Simulation summary

Calculations on Ca₂HfSnO₆ (C2/m) with DFT-PBEsol yield a θ_D from elastic constants of 531.4 K. Calculations on RuB (ruthenium monoboride) (P6̄m2) with DFT-r2SCAN yield a θ_D from elastic constants of 700.7 K. With optB88-vdW, we obtain for Li₂CdPbBr₆ (R3) a θ_D from elastic constants of 154.2 K. With DFT-PBEsol, we obtain for MoZr₂TiN₄ (Cmmm) a θ_D from elastic constants of 707.1 K. Calculations on KRb₂YI₆ (R3̄) with PET-OMat-S (machine-learned potential) yield a θ_D from elastic constants of 89.45 K. With DFT-PBEsol, we obtain for HfZr2O6 (Cm) a θ_D from elastic constants of 409.0 K. With Stillinger-Weber (force field), we obtain for CdHg₂ZnS₄ (Cm) a θ_D from elastic constants of 240.4 K. Calculations on InGe₂Sb (I4̄2d) with DFT-PBEsol yield a θ_D from elastic constants of 234.8 K. Calculations on ZrRhAl₂ (P4/mmm) with DFT-PBEsol yield a θ_D from elastic constants of 415.6 K. With DFT-PBEsol, we obtain for Nb₂IrPd (P4/mmm) a θ_D from elastic constants of 379.4 K. Calculations on Na₄SrP₂ (R3̄m) with DFT-PBEsol yield a θ_D from elastic constants of 318.8 K. With DFT-PBEsol, we obtain for Sr₂AgAs (R3̄m) a θ_D from elastic constants of 189.3 K. With DFT-PBEsol, we obtain for NaGaIn₂Br₆ (R3̄) a θ_D from elastic constants of 114.7 K. Calculations on InAl₂NAs₂ (Cm) with PET-OMat-S (machine-learned potential) yield a θ_D from elastic constants of 356.4 K. Calculations on Ta₂WMoC₄ (Pmm2) with DFT-PBEsol yield a θ_D from elastic constants of 577.6 K. Calculations on Ta₃Ge₂Si₄ (C222) with DFT-PBEsol yield a θ_D from elastic constants of 501.6 K.